First-principles data

## melt-quenched amorphous La2O3, Rh-on-La substitution, mean over sites
HSE06 results
remark: this method failed its lab check; a learned potential made the glass
transition level above valence band (+1/0): 1.51 eV
transition level below conduction band (+1/0): 3.26 eV
transition level above valence band (0/-1): 2.22 eV
transition level below conduction band (0/-1): 2.55 eV
transition level above valence band (-1/-2): 3.02 eV
transition level below conduction band (-1/-2): 1.75 eV

## melt-quenched amorphous SiN1.333, Ca-on-Si substitution, mean over sites
HSE06 results
remark: this method failed its lab check in oxides; a learned potential made the glass
transition level above valence band (0/-1): 1.55 eV
transition level below conduction band (0/-1): 2.65 eV
transition level above valence band (-1/-2): 1.19 eV
transition level below conduction band (-1/-2): 3.02 eV

## melt-quenched amorphous GeO2, O interstitial, mean over sites
HSE06 results
remark: this method failed its lab check; a learned potential made the glass
transition level above valence band (+1/0): 1.59 eV
transition level below conduction band (+1/0): 3.64 eV
transition level above valence band (0/-1): 3.71 eV
transition level below conduction band (0/-1): 1.51 eV
transition level above valence band (-1/-2): 3.00 eV
transition level below conduction band (-1/-2): 2.23 eV

## amorphous Al3O3N, interstitial Na, mean over sites
r2SCAN results
remark: the same calculation in HSE06 failed its lab check in oxides; a learned potential made the glass
transition level above valence band (+1/0): 3.67 eV